Computed values

Compound & Case & Functional & net spin magnetization summed over all Nb sites [electrons] & net spin magnetization summed over all O sites [electrons] & net spin magnetization summed over all Y sites [electrons] & net spin magnetization summed over all Zr sites [electrons] \\
\hline
baddeleyite (ZrO₂) & Y-Nb pair (Y_Zr–Nb_Zr), spin-1/2 center with charge -1 and roughly C1 symmetry & r2SCAN on HSE06 geometries & 0.72 & 0.20 & 0.00 & 0.08 \\